First-principles data

Ni$_{3}$Ga$_{2}$Ge (space group P6/mmm) | r2SCAN | density: 7.75 g/cm³ | energy above competing phases: 40 meV/atom | cohesive energy: 4.24 eV/atom | states at Fermi level: 0.53 per eV per atom